DFT results

r2SCAN meta-GGA predicts that CsCl-type TlNd (spin-restricted) has a formation energy from the elements of -0.51 eV atom⁻¹.

r2SCAN+D4 gives CuC3N3H4Br (space group P-1, triclinic) a formation energy from the elements of -0.07 eV atom⁻¹.

r2SCAN meta-GGA gives Pt8Sn (space group I4/mmm) a formation energy from the elements of -0.17 eV atom⁻¹.

r2SCAN+rVV10 predicts that Zn2La4O (space group I4/mmm, tetragonal) has a formation energy from the elements of -1.04 eV atom⁻¹.

r2SCAN meta-GGA gives TaRu3Si2 (space group P4/mmm) a formation energy from the elements of -0.58 eV atom⁻¹.

r2SCAN meta-GGA gives Hf4Se (space group I-42d, tetragonal) a formation energy from the elements of -0.47 eV atom⁻¹.

r2SCAN meta-GGA gives Hf6Sr24O35Te (space group P1, triclinic) a formation energy from the elements of -3.13 eV atom⁻¹.

r2SCAN+rVV10 gives HfMgO3 (space group R3c, rhombohedral) a formation energy from the elements of -3.52 eV atom⁻¹.

r2SCAN meta-GGA predicts that Re2CaO8 (space group P-3m1, trigonal) has a formation energy from the elements of -2.16 eV atom⁻¹.

r2SCAN meta-GGA gives V4AlSnC2 (space group P-6m2) a formation energy from the elements of -0.46 eV atom⁻¹.

r2SCAN meta-GGA gives ZnNa2S2 (space group Ibam, orthorhombic) a formation energy from the elements of -1.17 eV atom⁻¹.

r2SCAN+rVV10 predicts that MgZn4O5 (space group P3m1) has a formation energy from the elements of -1.91 eV atom⁻¹.

r2SCAN meta-GGA predicts that Ru5W3B2 (space group P2/m, monoclinic) (spin-restricted) has a formation energy from the elements of -0.13 eV atom⁻¹.

r2SCAN meta-GGA predicts that LaIrAs (space group I41md) has a formation energy from the elements of -1.17 eV atom⁻¹.

r2SCAN meta-GGA gives Pt3Cd (space group Cmmm) a formation energy from the elements of -0.24 eV atom⁻¹.

HSE06 hybrid DFT gives scheelite-type PbWO4 (space group I41/a) a formation energy from the elements of -1.89 eV atom⁻¹. Experimentally, PbWO4 (I41/a) has a formation enthalpy of -268.1 kcal/mol, or -1.938 eV/atom (stolzite).